gaseous Pd(CO)3, name: tricarbonylpalladium
functional: binary-encounter-Bethe (BEB) theory on Hartree-Fock orbitals with an ωB97M-V threshold
remark: not checked against measurements; Hartree-Fock's electronic state may differ from DFT's
total electron-impact ionization cross section Q<sub>ion</sub>(10 eV): 0.187 Å²
total electron-impact ionization cross section Q<sub>ion</sub>(12 eV): 0.666 Å²
total electron-impact ionization cross section Q<sub>ion</sub>(15 eV): 1.69 Å²
total electron-impact ionization cross section Q<sub>ion</sub>(20 eV): 3.60 Å²
total electron-impact ionization cross section Q<sub>ion</sub>(30 eV): 7.58 Å²
total electron-impact ionization cross section Q<sub>ion</sub>(50 eV): 11.4 Å²

CuAl<sub>2</sub> (copper dialuminide) (space group I4/mcm), Zn<sub>Al</sub>
functional: optB86b-vdW on r2SCAN geometries
remark: not checked against measurements
Zn impurity formation energy, referenced to bulk Zn and bulk Al: 0.35 eV